When Ti₆Sn₂O(0001) in P3̄m1 (14.2 Å thin film) is calculated with r²SCAN, the specific surface energy is 1.95 J/m^2.
When the (110) surface of quaternary Heusler CrFeCoGe in F-43m (6.0 Å film) is calculated with GGA-PBEsol (remark: doubtful), the specific surface energy is 2.19 J/m^2.
We ran r²SCAN on Ni₄AgAl₅(110) in P4/mmm (8.1 Å thin film) and found that its specific surface energy is 1.59 J/m^2.
When the (101) surface of Ru2IrSi3 in P4/mmm (5.6 Å film) is calculated with HSE (remark: doubtful: it includes the strain energy of another functional's geometry), the specific surface energy is 1.95 J/m^2.
We ran HSE on Fe₅As(010) in Cmmm (11.8 Å thin film) (remark: doubtful: it includes the strain energy of another functional's geometry) and found that its specific surface energy is 2.52 J/m^2.
We ran r2SCAN+rVV10 on the (10-10) surface of TaCrN in P31m (17.5 Å film) (remark: doubtful: it includes the strain energy of another functional's geometry) and found that its specific surface energy is 2.97 J/m^2.
We ran r²SCAN on ZrIrAs(100) in Imm2 (4.1 Å thin film) and found that its specific surface energy is 1.69 J/m^2.
When CoB(110) in I4₁/amd (4.1 Å thin film) is calculated with r2SCAN+rVV10, the specific surface energy is 2.57 J/m^2.
We ran r²SCAN on SrLaIr₂Ga₂(112̄0) in P3̄m1 (8.6 Å thin film) and found that its specific surface energy is 1.06 J/m^2.
We ran r²SCAN on Al₄P₃As(112̄0) in P3m1 (7.8 Å thin film) and found that its specific surface energy is 0.88 J/m^2.
We ran GGA-PBEsol on Fe₃Pt₂Pd(001) in P2/m (6.5 Å thin film) and found that its specific surface energy is 2.02 J/m^2.
When SrMgAuAg(112̄0) in R3m (7.0 Å thin film) is calculated with GGA-PBEsol, the specific surface energy is 0.80 J/m^2.
We ran r²SCAN on Ba₂ZnAsSb(010) in P2₁/m (11.5 Å thin film) and found that its specific surface energy is 0.65 J/m^2.
When PtCu₄(110) in I4/mmm (7.7 Å thin film) is calculated with SG4 (remark: doubtful: it includes the strain energy of another functional's geometry), the specific surface energy is 1.94 J/m^2.
We ran r2SCAN+SOC on BaCa₃Pd(101̄0) in P6₃/mmc (14.1 Å thin film) (remark: doubtful: it includes the strain energy of another functional's geometry) and found that its specific surface energy is 0.39 J/m^2.
When the (010) surface of In3PSb2 in Cm (20.1 Å film) is calculated with GGA-PBEsol, the specific surface energy is 0.48 J/m^2.
When Rb₂TiBr₄I₂(110) in C2/m (12.4 Å thin film) is calculated with LDA (remark: doubtful: it includes the strain energy of another functional's geometry), the specific surface energy is 0.11 J/m^2.
When Hf₂CoGe₂(100) in P4/mbm (9.3 Å thin film) is calculated with HSEsol (remark: doubtful: it includes the strain energy of another functional's geometry), the specific surface energy is 2.04 J/m^2.
We ran HSE on Ta₅Cu(110) in C2/m (12.8 Å thin film) (remark: doubtful: it includes the strain energy of another functional's geometry) and found that its specific surface energy is 2.84 J/m^2.
When Ni₂CuAl₃(110) in P4/mmm (6.1 Å thin film) is calculated with GGA-PBEsol, the specific surface energy is 1.61 J/m^2.
We ran r²SCAN on Cs₂TaBr₂I₄(110) in C2/m (19.3 Å thin film) (remark: doubtful: it includes the strain energy of another functional's geometry) and found that its specific surface energy is 0.07 J/m^2.
We ran HSE12s on Ni₈Sb(110) in I4/mmm (10.6 Å thin film) (remark: doubtful: it includes the strain energy of another functional's geometry) and found that its specific surface energy is 0.35 J/m^2.
We ran r²SCAN on the (10-10) surface of LiRhSe2 in P-3m1 (9.8 Å film) and found that its specific surface energy is 0.83 J/m^2.
We ran PET-OMat-S (machine-learned potential) on the (110) surface of Ba2SeTe in P4/mmm (6.8 Å film) and found that its specific surface energy is 0.23 J/m^2.